| compound | symmetry | case | method | remark | result |
|---|---|---|---|---|---|
| Ba2ZrTiO6 | P4/mmm | -1% biaxial strain in the (110) plane | rigid-ion Morse (force field) | - | strain energy Es 2.972 meV/atom; direction-averaged in-plane stress σip (positive for tension) -3.490 GPa |
| MgCd3Zn4O8 | Pm | +2.25% uniaxial strain along [001], other dimensions held | MACE-MPA-0 (machine-learned potential) | - | strain energy Es 3.851 meV/atom; uniaxial stress (+ tensile, − compressive) 3.906 GPa |
| Si2GeSn | P-4m2 | +1.5% biaxial strain in the (001) plane, other dimensions held | DFT (PBE) | - | strain energy Es 4.753 meV/atom; direction-averaged in-plane stress σip (positive for tension) 2.068 GPa |
| Co4GeSi3 | R3 | -1% uniaxial strain along [1-100] | MACE-MPA-0 (machine-learned potential) | - | strain energy Es 1.113 meV/atom; uniaxial stress (+ tensile, − compressive) -3.216 GPa |
| Ir2PtNiSi4 | Pm | -2.4% biaxial strain in the (100) plane | DFT (PBE) | doubtful | strain energy Es 17.44 meV/atom |
| Mo3Fe3AlGe | Pm | +1.6% biaxial strain in the (010) plane | PET-OMat-S (machine-learned potential) | - | strain energy Es 7.052 meV/atom; direction-averaged in-plane stress σip (positive for tension) 4.837 GPa |
| AuScSe2 | P3m1 | +1.2% biaxial strain in the (11-20) plane | PET-OMAD-S (machine-learned potential) | - | strain energy Es 0.706 meV/atom; direction-averaged in-plane stress σip (positive for tension) 0.375 GPa |
| Fe3O5 | Amm2 | +1.5% shear strain between [010] and [100] | MACE-MPA-0 (machine-learned potential) | doubtful | strain energy Es 0.665 meV/atom; shear stress component 1.177 GPa |